With LAK with a full core hole on r2SCAN geometries, we obtain for an O atom (neighbours Ga at 1.93 Å (which has 6 O), In at 2.04 Å (6 O), In at 2.13 Å (5 O)) in a-InGaO (In:Ga = 1:5) (quenched, defect-free, sample ID 7, 1 eV broadening applied, energy calibrant: measured ZnO peak) (remark: such values missed their lab check; a learned potential made the glass) an oxygen K-edge XAS onset (0.25 Mb cross-section threshold) of 531.17 eV, a spectral centroid Ec of the oxygen K-edge absorption in the range 528 to 548 eV of 538.65 eV, a position of the 1st of 4 absorption peaks at the O K edge of 532.6 eV, an energy of the 2nd of 4 maxima in the oxygen K-edge X-ray absorption spectrum of 535.5 eV, an oxygen K-edge NEXAFS peak position (3rd peak out of 4) of 539.6 eV and an energy of the 4th of 4 peaks in the oxygen K-edge X-ray absorption spectrum of 545.5 eV.

Calculations on an O atom (neighbours Zn at 1.93 Å (which has 5 O), In at 2.12 Å (5 O), In at 2.14 Å (6 O), In at 2.36 Å (6 O)) in In-Ga-Zn oxide (amorphous, 3:1:2 metal atomic ratio) (quenched, defect-free, sample ID 7, 1 eV broadening applied, energy calibrant: measured ZnO peak) with LAK with a full core hole on r2SCAN geometries (remark: such values missed their lab check; a learned potential made the glass) yield an oxygen K-edge XAS onset (0.25 Mb cross-section threshold) of 531.68 eV, a spectral centroid Ec of the oxygen K-edge absorption in the range 528 to 548 eV of 538.59 eV, a position of the 1st of 3 absorption peaks at the O K edge of 533.0 eV, an energy of the 2nd of 3 maxima in the oxygen K-edge X-ray absorption spectrum of 534.9 eV and an oxygen K-edge NEXAFS peak position (3rd peak out of 3) of 539.5 eV.

Calculations on an O atom (neighbours Ga at 1.83 Å (which has 4 O), Ga at 1.87 Å (4 O), Ga at 1.99 Å (5 O)) in amorphous Ga-Zn oxide (Ga:Zn = 5:1) (defect-free, quenched sample 4, 1 eV broadening, energy scale calibrated to ZnO's measured peak) with LAK with a full core hole on r2SCAN geometries (remark: such values missed their lab check; a learned potential made the glass) yield an oxygen K-edge XAS onset (0.25 Mb cross-section threshold) of 532.58 eV, a spectral centroid Ec of the oxygen K-edge absorption in the range 528 to 548 eV of 538.92 eV, a position of the 1st of 5 absorption peaks at the O K edge of 534.4 eV, an energy of the 2nd of 5 maxima in the oxygen K-edge X-ray absorption spectrum of 536.0 eV, an oxygen K-edge NEXAFS peak position (3rd peak out of 5) of 539.1 eV and an energy of the 4th of 5 peaks in the oxygen K-edge X-ray absorption spectrum of 540.4 eV.

With LAK with a full core hole on r2SCAN geometries, we obtain for an O atom (neighbours Ga at 1.85 Å (which has 4 O), Zn at 2.02 Å (4 O), Zn at 2.03 Å (4 O), Zn at 2.20 Å (4 O); 2.89 Å from the defect) at an O vacancy (charge 0; the missing O was bonded to 2 Ga and 1 Zn; nearest metals Ga at 1.5 Å, Ga at 1.6 Å, Zn at 2.0 Å, Zn at 2.7 Å and Zn at 3.6 Å) in a-GaZnO (Ga:Zn = 1:2) (broadening width 1 eV, energies corrected to reproduce the experimental peak in ZnO) (remark: such values missed their lab check; a learned potential made the glass) an oxygen K-edge XAS onset (0.25 Mb cross-section threshold) of 531.89 eV, a spectral centroid Ec of the oxygen K-edge absorption in the range 528 to 548 eV of 538.65 eV, a position of the 1st of 3 absorption peaks at the O K edge of 534.0 eV, an energy of the 2nd of 3 maxima in the oxygen K-edge X-ray absorption spectrum of 537.2 eV and an oxygen K-edge NEXAFS peak position (3rd peak out of 3) of 543.5 eV.

Calculations on a random O atom in In-Ga-Zn oxide (amorphous, 2:1:1 metal atomic ratio) (undefected) with LAK with a full core hole on r2SCAN geometries (remark: such values missed their lab check; a learned potential made the glass) yield a photon energy at which the O K-edge absorption cross-section rises to 0.25 Mb (mean of the 6 sites where the absorber is bonded to 3 In, 1 eV broadening, calibrated on the experimental ZnO peak) of 531.12 eV, a photon energy at which the O K-edge cross-section first reaches 0.25 Mb, averaged over the 7 sites bonded to 3 In and 1 Ga (1 eV broadening, calibrated to the measured ZnO peak) of 532.03 eV, a photon energy at which the O K-edge cross-section first reaches 0.25 Mb, averaged over the 7 sites bonded to 3 In and 1 Zn (1 eV broadening, calibrated to the measured ZnO peak) of 531.56 eV, a photon energy at which the O K-edge absorption cross-section rises to 0.25 Mb (mean of the 7 sites where the absorber is bonded to 4 In, 1 eV broadening, calibrated on the experimental ZnO peak) of 531.50 eV, a photon energy at which the O K-edge cross-section first reaches 0.25 Mb, averaged over the 6 sites bonded to 1 In and 2 Ga (1 eV broadening, calibrated to the measured ZnO peak) of 532.31 eV and a mean O K-edge NEXAFS onset of the 4 sites having 1 In, 2 Ga and 1 Zn as bonded neighbours (threshold of 0.25 Mb, spectra broadened by 1 eV and calibrated to the experimental peak of ZnO) of 532.51 eV.

Calculations on an O atom (neighbours Ga at 1.86 Å (which has 4 O), Ga at 1.88 Å (4 O), Zn at 2.04 Å (4 O); 3.5 Å from the defect) at an O vacancy (charge 0; the missing O was bonded to 2 Ga and 1 Zn; nearest metals Ga at 1.2 Å, Ga at 1.7 Å, Zn at 2.7 Å, Ga at 3.1 Å and Zn at 3.3 Å) in amorphous Ga-Zn oxide (Ga:Zn = 1:1) (1 eV broadening, energy scale calibrated to ZnO's measured peak) with r2SCAN with half a core hole (remark: such values missed their lab check; a learned potential made the glass) yield an oxygen K-edge XAS onset (0.25 Mb cross-section threshold) of 532.75 eV, a spectral centroid Ec of the oxygen K-edge absorption in the range 528 to 548 eV of 538.74 eV, a position of the 1st of 3 absorption peaks at the O K edge of 535.3 eV, an energy of the 2nd of 3 maxima in the oxygen K-edge X-ray absorption spectrum of 537.1 eV and an oxygen K-edge NEXAFS peak position (3rd peak out of 3) of 540.5 eV.

Calculations on an O atom (neighbours Zn at 2.11 Å (which has 5 O), In at 2.11 Å (5 O), Zn at 2.12 Å (5 O), In at 2.21 Å (6 O)) in In-Ga-Zn oxide (amorphous, 5:1:3 metal atomic ratio) (quenched, defect-free, sample ID 5, 1 eV broadening applied, energy calibrant: measured ZnO peak) with r2SCAN with half a core hole (remark: such values missed their lab check; a learned potential made the glass) yield an oxygen K-edge XAS onset (0.25 Mb cross-section threshold) of 531.07 eV, a spectral centroid Ec of the oxygen K-edge absorption in the range 528 to 548 eV of 538.41 eV, a position of the 1st of 3 absorption peaks at the O K edge of 534.2 eV, an energy of the 2nd of 3 maxima in the oxygen K-edge X-ray absorption spectrum of 537.7 eV and an oxygen K-edge NEXAFS peak position (3rd peak out of 3) of 546.5 eV.

With LAK with a full core hole on r2SCAN geometries, we obtain for an O atom (neighbours Ga at 1.83 Å (which has 4 O), Ga at 1.92 Å (5 O), Ga at 1.94 Å (5 O)) in In-Ga-Zn oxide (amorphous, 1:4:1 metal atomic ratio) (quenched, defect-free, sample ID 3, 1 eV broadening applied, energy calibrant: measured ZnO peak) (remark: such values missed their lab check; a learned potential made the glass) an oxygen K-edge XAS onset (0.25 Mb cross-section threshold) of 532.55 eV, a spectral centroid Ec of the oxygen K-edge absorption in the range 528 to 548 eV of 539.32 eV, a position of the 1st of 4 absorption peaks at the O K edge of 534.6 eV, an energy of the 2nd of 4 maxima in the oxygen K-edge X-ray absorption spectrum of 538.2 eV, an oxygen K-edge NEXAFS peak position (3rd peak out of 4) of 542.8 eV and an energy of the 4th of 4 peaks in the oxygen K-edge X-ray absorption spectrum of 546.4 eV.

With LAK with a full core hole on r2SCAN geometries, we obtain for an O atom (of a hydroxyl; neighbours In at 2.23 Å (which has 6 O), In at 2.24 Å (6 O), Zn at 2.34 Å (6 O); H at 0.974 Å; 0.97 Å from the defect) at interstitial H (charge +1; as a hydroxyl; nearest metals In at 2.4 Å, Zn at 2.5 Å, Zn at 2.6 Å, In at 2.6 Å and In at 2.6 Å) in In-Ga-Zn oxide (amorphous, 3:1:1 metal atomic ratio) (broadening width 1 eV, energies corrected to reproduce the experimental peak in ZnO) (remark: such values missed their lab check; a learned potential made the glass) an oxygen K-edge XAS onset (0.25 Mb cross-section threshold) of 533.16 eV, a spectral centroid Ec of the oxygen K-edge absorption in the range 528 to 548 eV of 539.30 eV, a position of the 1st of 2 absorption peaks at the O K edge of 534.9 eV and an energy of the 2nd of 2 maxima in the oxygen K-edge X-ray absorption spectrum of 539.9 eV.

Calculations on an O atom (of a hydroxyl; neighbours In at 2.09 Å (which has 5 O), In at 2.14 Å (6 O), In at 2.55 Å (6 O); H at 0.992 Å; 0.99 Å from the defect) at interstitial H (charge +1; as a hydroxyl; nearest metals In at 2.5 Å, In at 2.5 Å, In at 2.8 Å, In at 3.0 Å and In at 3.1 Å) in amorphous In-Ga oxide (In:Ga = 2:1) (1 eV broadening, energy scale calibrated to ZnO's measured peak) with r2SCAN with a full core hole (remark: such values missed their lab check; a learned potential made the glass) yield an oxygen K-edge XAS onset (0.25 Mb cross-section threshold) of 533.39 eV, a spectral centroid Ec of the oxygen K-edge absorption in the range 528 to 548 eV of 539.31 eV, a position of the 1st of 3 absorption peaks at the O K edge of 534.8 eV, an energy of the 2nd of 3 maxima in the oxygen K-edge X-ray absorption spectrum of 537.5 eV and an oxygen K-edge NEXAFS peak position (3rd peak out of 3) of 539.9 eV.

Calculations on an O atom (neighbours Ga at 1.84 Å (which has 4 O), Zn at 1.91 Å (3 O), Zn at 1.99 Å (4 O); 3.03 Å from the defect) at an O vacancy (charge +2; the missing O was bonded to 1 Ga and 3 Zn; nearest metals Zn at 2.3 Å, Zn at 2.4 Å, Zn at 2.5 Å, Ga at 3.1 Å and Zn at 3.4 Å) in amorphous Ga-Zn oxide (Ga:Zn = 1:5) (1 eV broadening, energy scale calibrated to ZnO's measured peak) with r2SCAN with half a core hole (remark: such values missed their lab check; a learned potential made the glass; includes a lasting rearrangement of the glass) yield an oxygen K-edge XAS onset (0.25 Mb cross-section threshold) of 531.96 eV, a spectral centroid Ec of the oxygen K-edge absorption in the range 528 to 548 eV of 538.79 eV, a position of the 1st of 2 absorption peaks at the O K edge of 536.9 eV and an energy of the 2nd of 2 maxima in the oxygen K-edge X-ray absorption spectrum of 543.5 eV.

With LAK with a full core hole on r2SCAN geometries, we obtain for an O atom (neighbours Ga at 1.87 Å (which has 5 O), Ga at 1.90 Å (4 O), Ga at 1.93 Å (5 O)) in amorphous-phase Ga2O3 (quenched, defect-free, sample ID 8, 1 eV broadening applied, energy calibrant: measured ZnO peak) (remark: such values missed their lab check; a learned potential made the glass) an oxygen K-edge XAS onset (0.25 Mb cross-section threshold) of 532.65 eV, a spectral centroid Ec of the oxygen K-edge absorption in the range 528 to 548 eV of 538.88 eV, a position of the 1st of 3 absorption peaks at the O K edge of 534.5 eV, an energy of the 2nd of 3 maxima in the oxygen K-edge X-ray absorption spectrum of 540.7 eV and an oxygen K-edge NEXAFS peak position (3rd peak out of 3) of 542.9 eV.

With LAK with a full core hole on r2SCAN geometries, we obtain for the mean spectrum of 8 random O atoms in a-InZnO (In:Zn = 1:1) (quenched, defect-free, sample ID 7, 1 eV broadening applied, energy calibrant: measured ZnO peak) (remark: such values missed their lab check; a learned potential made the glass) an oxygen K-edge XAS onset (0.25 Mb cross-section threshold) of 531.37 eV, a spectral centroid Ec of the oxygen K-edge absorption in the range 528 to 548 eV of 538.36 eV, a position of the 1st of 2 absorption peaks at the O K edge of 533.8 eV and an energy of the 2nd of 2 maxima in the oxygen K-edge X-ray absorption spectrum of 537.3 eV.

With LAK with a full core hole on r2SCAN geometries, we obtain for the mean spectrum of 8 random O atoms in a-GaZnO (Ga:Zn = 2:1) (quenched, defect-free, sample ID 7, 1 eV broadening applied, energy calibrant: measured ZnO peak) (remark: such values missed their lab check; a learned potential made the glass) an oxygen K-edge XAS onset (0.25 Mb cross-section threshold) of 532.65 eV, a spectral centroid Ec of the oxygen K-edge absorption in the range 528 to 548 eV of 538.81 eV and an E_peak of the O K-edge absorption (single peak) of 534.9 eV.

Calculations on the mean spectrum of 8 random O atoms in melt-quenched amorphous InGaZnO4 (quench rate 270 K/ps) (quenched, defect-free, sample ID 5, 1 eV broadening applied, energy calibrant: measured ZnO peak) with r2SCAN with half a core hole (remark: such values missed their lab check; a learned potential made the glass) yield an oxygen K-edge XAS onset (0.25 Mb cross-section threshold) of 532.02 eV, a spectral centroid Ec of the oxygen K-edge absorption in the range 528 to 548 eV of 538.83 eV, a position of the 1st of 2 absorption peaks at the O K edge of 535.8 eV and an energy of the 2nd of 2 maxima in the oxygen K-edge X-ray absorption spectrum of 539.6 eV.

With LAK with a full core hole on r2SCAN geometries, we obtain for an O atom (neighbours In at 2.14 Å (which has 5 O), In at 2.19 Å (5 O), In at 2.31 Å (4 O), In at 2.54 Å (6 O); 2.1 Å from the defect) at an O vacancy (charge 0; the missing O was bonded to 3 In; nearest metals In at 1.9 Å, In at 2.0 Å, In at 2.5 Å, Zn at 3.0 Å and Zn at 3.1 Å) in a-InZnO (In:Zn = 2:1) (broadening width 1 eV, energies corrected to reproduce the experimental peak in ZnO) (remark: such values missed their lab check; a learned potential made the glass) an oxygen K-edge XAS onset (0.25 Mb cross-section threshold) of 530.78 eV, a spectral centroid Ec of the oxygen K-edge absorption in the range 528 to 548 eV of 537.82 eV, a position of the 1st of 3 absorption peaks at the O K edge of 532.2 eV, an energy of the 2nd of 3 maxima in the oxygen K-edge X-ray absorption spectrum of 537.5 eV and an oxygen K-edge NEXAFS peak position (3rd peak out of 3) of 543.2 eV.

Calculations on an O atom (neighbours Zn at 2.08 Å (which has 4 O), In at 2.11 Å (4 O), In at 2.11 Å (5 O), In at 2.35 Å (6 O); 1.98 Å from the defect) at an O vacancy (charge +2; the missing O was bonded to 2 In and 2 Zn; nearest metals Zn at 2.1 Å, In at 2.3 Å, In at 2.3 Å, Zn at 2.4 Å and Zn at 3.5 Å) in In-Ga-Zn oxide (amorphous, 2:1:3 metal atomic ratio) (broadening width 1 eV, energies corrected to reproduce the experimental peak in ZnO) with r2SCAN with a full core hole (remark: such values missed their lab check; a learned potential made the glass) yield an oxygen K-edge XAS onset (0.25 Mb cross-section threshold) of 531.35 eV, a spectral centroid Ec of the oxygen K-edge absorption in the range 528 to 548 eV of 538.36 eV, a position of the 1st of 4 absorption peaks at the O K edge of 533.0 eV, an energy of the 2nd of 4 maxima in the oxygen K-edge X-ray absorption spectrum of 536.2 eV, an oxygen K-edge NEXAFS peak position (3rd peak out of 4) of 539.2 eV and an energy of the 4th of 4 peaks in the oxygen K-edge X-ray absorption spectrum of 542.9 eV.

With r2SCAN with a full core hole, we obtain for an O atom (neighbours Zn at 1.91 Å (which has 4 O), Zn at 2.00 Å (4 O), Zn at 2.01 Å (4 O), Zn at 2.05 Å (4 O)) in a-InZnO (In:Zn = 1:5) (quenched, defect-free, sample ID 2, 1 eV broadening applied, energy calibrant: measured ZnO peak) (remark: such values missed their lab check; a learned potential made the glass) an oxygen K-edge XAS onset (0.25 Mb cross-section threshold) of 531.85 eV, a spectral centroid Ec of the oxygen K-edge absorption in the range 528 to 548 eV of 538.84 eV, a position of the 1st of 3 absorption peaks at the O K edge of 534.7 eV, an energy of the 2nd of 3 maxima in the oxygen K-edge X-ray absorption spectrum of 537.0 eV and an oxygen K-edge NEXAFS peak position (3rd peak out of 3) of 544.0 eV.

Calculations on an O atom (neighbours In at 2.15 Å (which has 5 O), In at 2.17 Å (6 O), In at 2.18 Å (5 O), Zn at 2.24 Å (5 O)) in a-InZnO (In:Zn = 5:1) (quenched, defect-free, sample ID 1, 1 eV broadening applied, energy calibrant: measured ZnO peak) with LAK with a full core hole on r2SCAN geometries (remark: such values missed their lab check; a learned potential made the glass) yield an oxygen K-edge XAS onset (0.25 Mb cross-section threshold) of 531.50 eV, a spectral centroid Ec of the oxygen K-edge absorption in the range 528 to 548 eV of 537.92 eV, a position of the 1st of 3 absorption peaks at the O K edge of 533.7 eV, an energy of the 2nd of 3 maxima in the oxygen K-edge X-ray absorption spectrum of 536.9 eV and an oxygen K-edge NEXAFS peak position (3rd peak out of 3) of 539.7 eV.

Calculations on an O atom (neighbours Ga at 1.81 Å (which has 4 O), Ga at 1.85 Å (4 O), Ga at 1.91 Å (4 O)) in a-InGaO (In:Ga = 1:2) (quenched, defect-free, sample ID 7, 1 eV broadening applied, energy calibrant: measured ZnO peak) with LAK with a full core hole on r2SCAN geometries (remark: such values missed their lab check; a learned potential made the glass) yield an oxygen K-edge XAS onset (0.25 Mb cross-section threshold) of 532.95 eV, a spectral centroid Ec of the oxygen K-edge absorption in the range 528 to 548 eV of 539.00 eV, a position of the 1st of 3 absorption peaks at the O K edge of 534.4 eV, an energy of the 2nd of 3 maxima in the oxygen K-edge X-ray absorption spectrum of 537.8 eV and an oxygen K-edge NEXAFS peak position (3rd peak out of 3) of 546.7 eV.

Calculations on the mean spectrum of 8 random O atoms in amorphous In2O3 (defect-free, quenched sample 5, 1 eV broadening, energy scale calibrated to ZnO's measured peak) with r2SCAN with a full core hole (remark: such values missed their lab check; a learned potential made the glass) yield an oxygen K-edge XAS onset (0.25 Mb cross-section threshold) of 531.42 eV, a spectral centroid Ec of the oxygen K-edge absorption in the range 528 to 548 eV of 538.19 eV, a position of the 1st of 2 absorption peaks at the O K edge of 533.3 eV and an energy of the 2nd of 2 maxima in the oxygen K-edge X-ray absorption spectrum of 539.4 eV.

Calculations on an O atom (neighbours Ga at 1.91 Å (which has 4 O), Ga at 1.92 Å (4 O), In at 2.28 Å (5 O), In at 2.38 Å (6 O)) in In-Ga-Zn oxide (amorphous, 1:2:1 metal atomic ratio) (quenched, defect-free, sample ID 5, 1 eV broadening applied, energy calibrant: measured ZnO peak) with LAK with a full core hole on r2SCAN geometries (remark: such values missed their lab check; a learned potential made the glass) yield an oxygen K-edge XAS onset (0.25 Mb cross-section threshold) of 532.34 eV, a spectral centroid Ec of the oxygen K-edge absorption in the range 528 to 548 eV of 538.52 eV, a position of the 1st of 4 absorption peaks at the O K edge of 533.9 eV, an energy of the 2nd of 4 maxima in the oxygen K-edge X-ray absorption spectrum of 538.7 eV, an oxygen K-edge NEXAFS peak position (3rd peak out of 4) of 542.3 eV and an energy of the 4th of 4 peaks in the oxygen K-edge X-ray absorption spectrum of 546.0 eV.

With r2SCAN with half a core hole, we obtain for an O atom (neighbours Ga at 1.91 Å (which has 5 O), Zn at 2.08 Å (4 O), In at 2.16 Å (6 O), In at 2.17 Å (6 O)) in In-Ga-Zn oxide (amorphous, 2:2:1 metal atomic ratio) (quenched, defect-free, sample ID 7, 1 eV broadening applied, energy calibrant: measured ZnO peak) (remark: such values missed their lab check; a learned potential made the glass) an oxygen K-edge XAS onset (0.25 Mb cross-section threshold) of 532.33 eV, a spectral centroid Ec of the oxygen K-edge absorption in the range 528 to 548 eV of 538.83 eV, a position of the 1st of 2 absorption peaks at the O K edge of 535.0 eV and an energy of the 2nd of 2 maxima in the oxygen K-edge X-ray absorption spectrum of 539.5 eV.

Calculations on an O atom (of a hydroxyl; neighbours Zn at 1.98 Å (which has 4 O), Zn at 2.00 Å (4 O), In at 2.20 Å (5 O); H at 1.007 Å; 1.01 Å from the defect) at interstitial H (charge +1; as a hydroxyl; nearest metals Zn at 2.4 Å, Zn at 2.4 Å, In at 2.6 Å, Ga at 2.7 Å and In at 2.9 Å) in amorphous In-Ga-Zn oxide (In:Ga:Zn = 5:1:6) (1 eV broadening, energy scale calibrated to ZnO's measured peak) with r2SCAN with half a core hole (remark: such values missed their lab check; a learned potential made the glass) yield an oxygen K-edge XAS onset (0.25 Mb cross-section threshold) of 533.83 eV, a spectral centroid Ec of the oxygen K-edge absorption in the range 528 to 548 eV of 540.30 eV, a position of the 1st of 2 absorption peaks at the O K edge of 538.3 eV and an energy of the 2nd of 2 maxima in the oxygen K-edge X-ray absorption spectrum of 541.5 eV.

With r2SCAN with a full core hole, we obtain for an O atom (neighbours Zn at 1.91 Å (which has 4 O), In at 2.16 Å (5 O), In at 2.24 Å (6 O), In at 2.33 Å (6 O)) in In-Ga-Zn oxide (amorphous, 3:2:1 metal atomic ratio) (quenched, defect-free, sample ID 2, 1 eV broadening applied, energy calibrant: measured ZnO peak) (remark: such values missed their lab check; a learned potential made the glass) an oxygen K-edge XAS onset (0.25 Mb cross-section threshold) of 532.01 eV, a spectral centroid Ec of the oxygen K-edge absorption in the range 528 to 548 eV of 538.30 eV, a position of the 1st of 3 absorption peaks at the O K edge of 533.7 eV, an energy of the 2nd of 3 maxima in the oxygen K-edge X-ray absorption spectrum of 538.3 eV and an oxygen K-edge NEXAFS peak position (3rd peak out of 3) of 546.5 eV.

Calculations on an O atom (neighbours In at 2.02 Å (which has 4 O), In at 2.08 Å (6 O), In at 2.18 Å (6 O)) in In-Ga-Zn oxide (amorphous, 2:3:1 metal atomic ratio) (quenched, defect-free, sample ID 4, 1 eV broadening applied, energy calibrant: measured ZnO peak) with r2SCAN with half a core hole (remark: such values missed their lab check; a learned potential made the glass) yield an oxygen K-edge XAS onset (0.25 Mb cross-section threshold) of 531.03 eV, a spectral centroid Ec of the oxygen K-edge absorption in the range 528 to 548 eV of 538.52 eV, a position of the 1st of 4 absorption peaks at the O K edge of 533.2 eV, an energy of the 2nd of 4 maxima in the oxygen K-edge X-ray absorption spectrum of 537.5 eV, an oxygen K-edge NEXAFS peak position (3rd peak out of 4) of 540.2 eV and an energy of the 4th of 4 peaks in the oxygen K-edge X-ray absorption spectrum of 544.7 eV.

Calculations on an O atom (neighbours Ga at 1.89 Å (which has 5 O), Ga at 2.00 Å (5 O), In at 2.18 Å (7 O), In at 2.29 Å (6 O)) in a-InGaO (In:Ga = 1:1) (quenched, defect-free, sample ID 8, 1 eV broadening applied, energy calibrant: measured ZnO peak) with r2SCAN with half a core hole (remark: such values missed their lab check; a learned potential made the glass) yield an oxygen K-edge XAS onset (0.25 Mb cross-section threshold) of 532.29 eV, a spectral centroid Ec of the oxygen K-edge absorption in the range 528 to 548 eV of 539.37 eV, a position of the 1st of 2 absorption peaks at the O K edge of 534.5 eV and an energy of the 2nd of 2 maxima in the oxygen K-edge X-ray absorption spectrum of 540.8 eV.

Calculations on an O atom (neighbours In at 2.10 Å (which has 4 O), In at 2.17 Å (4 O), In at 2.18 Å (6 O), In at 2.25 Å (7 O); 2.7 Å from the defect) at an O vacancy (charge 0; the missing O was bonded to 4 In; nearest metals In at 1.7 Å, In at 2.2 Å, In at 2.4 Å, In at 2.8 Å and In at 3.3 Å) in a-InGaO (In:Ga = 3:1) (broadening width 1 eV, energies corrected to reproduce the experimental peak in ZnO) with LAK with a full core hole on r2SCAN geometries (remark: such values missed their lab check; a learned potential made the glass; it may ionize in a larger cell) yield an oxygen K-edge XAS onset (0.25 Mb cross-section threshold) of 531.11 eV, a spectral centroid Ec of the oxygen K-edge absorption in the range 528 to 548 eV of 538.36 eV, a position of the 1st of 3 absorption peaks at the O K edge of 533.6 eV, an energy of the 2nd of 3 maxima in the oxygen K-edge X-ray absorption spectrum of 538.1 eV and an oxygen K-edge NEXAFS peak position (3rd peak out of 3) of 542.1 eV.